First-principles data

With HSE06 hybrid DFT, we obtain for technetium substituting for gallium in beta-Ga2O3 (charge +3, spin 1/2, on the Ga site with 4 O at a mean 1.84 Å, about Cs symmetry, nucleus: Ga with 4 O at 1.81 to 1.97 Å, 3.16 Å from the atom with the most spin, mean of 2 alike) a C_Q(⁶⁹Ga) of 54.6 MHz, a nuclear quadrupole coupling asymmetry η of 0.40, a net spin within the atom's Voronoi cell of 0.006 electrons, a s-projected spin magnetization within the atom's PAW sphere of 0.002 electrons, a l = 1 component of the spin population in the atom's PAW sphere of 0.005 electrons and an integrated d spin density inside the atomic PAW sphere of 0.002 electrons. With HSE06 hybrid DFT, we obtain for Sc on Ga's site next to a vacancy of N in wurtzite GaN (P63mc) (charge +2, spin 1/2, about Cs symmetry, nucleus: Ga with 4 N at 1.93 to 2.00 Å, 5.52 Å from the atom with the most spin, mean of 2 alike) a C_Q(⁶⁹Ga) of 15.3 MHz, a nuclear quadrupole coupling asymmetry η of 0.43, a net spin within the atom's Voronoi cell of 0.004 electrons, a s-projected spin magnetization within the atom's PAW sphere of 0.002 electrons, a l = 1 component of the spin population in the atom's PAW sphere of 0.003 electrons and an integrated d spin density inside the atomic PAW sphere of 0.001 electrons. Calculations on the Li(i)-Ga(Si) associate in α-quartz silicon dioxide (P3221, trigonal) (charge -1, spin 1/2, about C1 symmetry, nucleus: Ga with 4 O at 1.85 to 2.11 Å, part of the defect and with the most spin) with HSE06 hybrid DFT (remark: this charge is never the stable one) yield a C_Q(⁶⁹Ga) of 29.5 MHz, a nuclear quadrupole coupling asymmetry η of 0.35, a net spin within the atom's Voronoi cell of 0.477 electrons, a s-projected spin magnetization within the atom's PAW sphere of 0.208 electrons, a l = 1 component of the spin population in the atom's PAW sphere of 0.090 electrons and an integrated d spin density inside the atomic PAW sphere of 0.010 electrons. Calculations on the Ti(Zr)-Ga(Zr) associate in monoclinic zirconium oxide (charge 0, spin 1/2, about C1 symmetry, nucleus: Ga with 4 O at 1.90 to 1.99 Å, part of the defect, 2.61 Å from the atom with the most spin) with PBEsol on HSE06 geometries (remark: a lower, rearranged state exists) yield a C_Q(⁶⁹Ga) of 25.1 MHz and a net spin within the atom's Voronoi cell of -0.002 electrons.